## clean (0001) surface of ruthenium, N atom (bonded to O and Co, and to 2 Ru of the surface) of intact adsorbed Co(CO)3(NO), at a coverage of 0.99/nm²
r2SCAN on r2SCAN+rVV10 geometries results
remark: partly dissociated, with a bond stretched by over 18%
Bader charge of N (ground state): -0.34 e
Bader charge of N (with the core hole, counting its charge): -0.56 e
adsorbate's gain of Bader electrons with the core hole (which overstates the charge transfer): 1.01

## amorphous HfO2 bearing 6.7 fluorine atoms per square nanometer, N atom (bonded to H and 2 C, and to Hf of the surface; donating an H bond to F) of intact adsorbed HNMe2, at a coverage of 0.84/nm²
r2SCAN on r2SCAN+rVV10 geometries results
remark: one small patch, and a learned potential made the glass; the surface is metastable, as it has a lower form; a bond of the surface opens
Bader charge of N (ground state): -1.24 e
Bader charge of N (with the core hole, counting its charge): -1.22 e
adsorbate's gain of Bader electrons with the core hole (which overstates the charge transfer): 0.15

## NH2-terminated α-cristobalite SiO2(101) (4.9 NH2/nm²), surface N atom (bonded to 2 H, and to O of the adsorbate; donating an H bond to N; 0.7 Å above the adsorbate-free surface's top heavy atom) beside reacted O3 (split into H2NO (with NH2 from the slab, with no bond to the surface) and O2 (on Si)), at a coverage of 0.61/nm²
r2SCAN on r2SCAN+rVV10 geometries results
remark: one of several forms of this termination; the surface is metastable, as it has a lower form; other products may be lower
Bader charge of N (ground state): -0.45 e
Bader charge of N (with the core hole, counting its charge): -0.71 e

## wurtzite gallium nitride, Si_Ga–Cd_Ga pair, charge state 0
r2SCAN results
Bader charge of N (one atom 1.2 Å from the defect's centre): -1.86 e
Bader charge of N (mean over 2 atoms 2.4 Å from the defect's centre): -1.85 e
Bader charge of N (mean over 2 atoms 2.7 Å from the defect's centre): -1.59 e
Bader charge of Ga (mean over 2 atoms 2.7 Å from the defect's centre): 1.62 e
Bader charge of N (one atom 3.2 Å from the defect's centre): -1.85 e
Bader charge of N (one atom 3.6 Å from the defect's centre): -1.58 e

## h-boron nitride [P63/mmc], Mg_B–B_N pair, at the measured lattice, charge +3, atom: N with 4 B at 1.55 to 1.57 Å, 1.6 Å from the defect
r2SCAN results
Bader charge of N (ground state): -2.25 e
change in the Bader charge of N (from the perfect crystal): -0.03 e

## pristine β-Si3N4(0001), surface N atom (bonded to 2 Si, and to Si of the adsorbate; 0.2 Å below the adsorbate-free surface's top heavy atom) beside the adsorbed product of the step SiCl3* → SiCl2* + Cl* (earlier: Si2Cl6 dissociates at its bond to SiCl3; SiCl3 = trichlorosilyl), at a coverage of 0.67/nm²
r2SCAN on r2SCAN+rVV10 geometries results
remark: the surface is metastable, as it has a lower form; the product may have lower forms
Bader charge of N (ground state): -2.18 e
Bader charge of N (with the core hole, counting its charge): -1.67 e

## clean (111) surface of copper, N atom (in a molecule with no bond to the surface; bonded to 3 C) of intact adsorbed NEt3, at a coverage of 1.14/nm²
r2SCAN on r2SCAN+rVV10 geometries results
Bader charge of N (ground state): -1.14 e

## monoclinic ZrO2(010) between TiN(001) electrodes with 5.5 more O per nm², N atom (bonded to 1 Al at 1.90 Å and 4 Ti at 1.97 to 2.37 Å; bonded to the added Al; in the electrode's outer plane) at Al on Ti's site (1.0 Å outside the electrode's outer plane) in a stack
r2SCAN results
remark: one small model of the interface; atoms move off their sites
Bader charge of N (ground state): -1.82 e